First-principles data

DD-r2SCANH with spin-orbit coupling predicts that BaSc₂Se₄ (space group Fd3̄m) has a difference between the lowest direct and fundamental band gaps (E_dir − E_g) in DD-r2SCANH of 0.14 eV.
DD-r2SCANH with spin-orbit coupling predicts that Y₆TeO₁₂ (space group R3̄) has a difference between the lowest direct and fundamental band gaps (E_dir − E_g) in DD-r2SCANH of 0.15 eV.
DD-r2SCANH with spin-orbit coupling predicts that LaP7 (space group P21/c) has a difference between the lowest direct and fundamental band gaps (E_dir − E_g) in DD-r2SCANH of 0.13 eV.
DD-r2SCANH with spin-orbit coupling predicts that CdZn₂S₃ (space group Cmc2₁) has a difference between the lowest direct and fundamental band gaps (E_dir − E_g) in DD-r2SCANH of 0.00 eV.
DD-r2SCANH with spin-orbit coupling gives TiSn₃O₈ (space group Immm) a difference between the lowest direct and fundamental band gaps (E_dir − E_g) in DD-r2SCANH of 0.03 eV.
DD-r2SCANH with spin-orbit coupling predicts that AgHg₂AlS₄ (space group I4̄2m) has a difference between the lowest direct and fundamental band gaps (E_dir − E_g) in DD-r2SCANH of 0.03 eV.
DD-r2SCANH with spin-orbit coupling gives Tl₃SiTe₃ (space group P1̄) a difference between the lowest direct and fundamental band gaps (E_dir − E_g) in DD-r2SCANH of 0.03 eV.
DD-r2SCANH with spin-orbit coupling predicts that ZnAlON (space group Pmc21) has a difference between the lowest direct and fundamental band gaps (E_dir − E_g) in DD-r2SCANH of 0.44 eV.
DD-r2SCANH with spin-orbit coupling predicts that MgZn3O4 (space group Cm) has a difference between the lowest direct and fundamental band gaps (E_dir − E_g) in DD-r2SCANH of 0.00 eV.
DD-r2SCANH with spin-orbit coupling predicts that Ag2O3 (space group Fdd2) has a difference between the lowest direct and fundamental band gaps (E_dir − E_g) in DD-r2SCANH of 0.21 eV.
DD-r2SCANH with spin-orbit coupling gives CuGeON (space group Pmc2₁) a difference between the lowest direct and fundamental band gaps (E_dir − E_g) in DD-r2SCANH of 0.29 eV.
DD-r2SCANH with spin-orbit coupling gives Cu₂ZnSiTe₂Se₂ (space group C2) a difference between the lowest direct and fundamental band gaps (E_dir − E_g) in DD-r2SCANH of 0.00 eV.
DD-r2SCANH with spin-orbit coupling gives tarbuttite (zinc hydroxyphosphate) a difference between the lowest direct and fundamental band gaps (E_dir − E_g) in DD-r2SCANH of 0.09 eV.
DD-r2SCANH with spin-orbit coupling gives BaGa₂SiS₆ (space group P1) a difference between the lowest direct and fundamental band gaps (E_dir − E_g) in DD-r2SCANH of 0.14 eV.
DD-r2SCANH with spin-orbit coupling gives RbInW₂O₈ (space group P3̄m1) a difference between the lowest direct and fundamental band gaps (E_dir − E_g) in DD-r2SCANH of 0.03 eV.
DD-r2SCANH gives NdTa₃O₉ (space group P2₁/m) (remark: 4f levels left out) a difference between the lowest direct and fundamental band gaps (E_dir − E_g) in DD-r2SCANH of 0.18 eV.